First-principles data

r2SCAN run on alpha-quartz silicon dioxide, P_Si-B_Si associate, q = 0 finished: Bader charge of one O atom 0.7 Å from the defect center = -1.47 e, Bader charge of one O atom 2.1 Å from the defect center = -1.61 e, O Bader charge (mean of 2 atoms, 2.4 Å from defect centre) = -1.60 e, Bader charge of one O atom 2.5 Å from the defect center = -1.61 e, Bader charge of one O atom 2.8 Å from the defect center = -1.58 e, Bader charge of one O atom 3.0 Å from the defect center = -1.60 e
r2SCAN on r2SCAN+rVV10 geometries run on hydroxyl-covered monoclinic ZrO2(-111) with a bridging OH density of 4.5 × 10¹⁴ cm⁻², surface O atom (bonded to Zr, and to Zr of the adsorbate; 0.6 Å above the adsorbate-free surface's top heavy atom) beside the adsorbed product of the step (O)2Zr(NMe2)2* + H2O → (O)2Zr(NMe2)(OH)* + HNMe2 (earlier: Zr(NMe2)4 binds at O-H and loses NMe2 as HNMe2, then the grafted group loses NMe2 as HNMe2 to another O-H), adsorbed at a surface density of 0.75 × 10¹⁴ per cm² (remark: the product may have lower forms) finished: ground-state q_Bader(O) = -1.22 e, O Bader charge (core-hole state, incl. hole charge) = -0.74 e
r2SCAN on r2SCAN+rVV10 geometries run on pristine Ru(0001), O atom (in C5H7O2; bonded to C, and to Ru of the surface; O-C 1.31 Å, O-surface Ru 2.03 Å) of the adsorbed product of the step Cu(acac)2 → Cu(acac)* + acac*, adsorbed at a surface density of 0.99 × 10¹⁴ per cm² (remark: the product may have lower forms) finished: ground-state q_Bader(O) = -1.10 e, O Bader charge (core-hole state, incl. hole charge) = -0.70 e, screening electrons gained by the adsorbate with the core hole (Bader count, which overstates charge transfer) = 0.78
r2SCAN run on rutile stannic oxide, Zn_Sn-N_O associate, q = +3 finished: Bader charge of one O atom 3.3 Å from the defect center = -1.25 e, O Bader charge (mean of 2 atoms, 3.4 Å from defect centre) = -1.25 e, Bader charge of one O atom 3.5 Å from the defect center = -1.27 e, Bader charge of one Sn atom 3.5 Å from the defect center = 2.50 e, Bader charge of one Sn atom 3.7 Å from the defect center = 2.56 e, Bader charge of one O atom 3.7 Å from the defect center = -1.29 e
r2SCAN on r2SCAN+rVV10 geometries run on Mo(110) with half a monolayer of O adsorbed at three-fold hollows in a (2×1) pattern, O atom (bonded to Mo, and to 2 Mo of the surface) of intact adsorbed MoO2Cl2, adsorbed at a surface density of 0.89 × 10¹⁴ per cm² (remark: partly dissociated, with a bond stretched by over 18%) finished: ground-state q_Bader(O) = -0.97 e, O Bader charge (core-hole state, incl. hole charge) = -0.69 e, screening electrons gained by the adsorbate with the core hole (Bader count, which overstates charge transfer) = 0.79
r2SCAN run on beta-gallium(III) oxide (C2/m), O_i-Al_Ga associate, charge 0, on the Ga site with 6 O at 1.94 to 2.07 Å and the O site with 3 Ga at 1.84 to 1.94 Å, atom: O with 1 O at 1.46 Å and 1 Ga at 1.92 Å, part of the defect finished: O Bader charge q (ground state) = -0.68 e
r2SCAN on r2SCAN+rVV10 geometries run on NH2- and NH-covered beta-phase Si3N4(0001) (6.0 and 6.0 per nm², respectively), O atom (in C8H10O2Ru; bonded to C; one of 2 alike) of the adsorbed product of the step Ru(dmbd)(CO)3 → Ru(dmbd)(CO)2* + CO (dmbd = 2,3-dimethylbutadiene), adsorbed at a surface density of 0.67 × 10¹⁴ per cm² (remark: the product may have lower forms) finished: ground-state q_Bader(O) = -1.18 e, O Bader charge (core-hole state, incl. hole charge) = -0.70 e, screening electrons gained by the adsorbate with the core hole (Bader count, which overstates charge transfer) = 0.13, difference between the highest and lowest initial-state O 1s shifts of like atoms = 0.26 eV
r2SCAN run on monoclinic ZrO2(010) between TiN(001) electrodes with 5.5 more O per nm², O atom (bonded to 1 Ti at 1.91 Å and 2 Zr at 2.07 to 2.14 Å; bonded to the added Ti; 4.3 Å into the monoclinic ZrO2(010) from the electrode's outer plane) at Ti on Zr's site (3.0 Å into the monoclinic ZrO2(010) from the electrode's outer plane) in a stack (remark: one small model of the interface) finished: q_Bader(O) in the ground state = -1.25 e, number of electrons gained by the core-ionized atom in bands within ~1 eV of EF = 0.00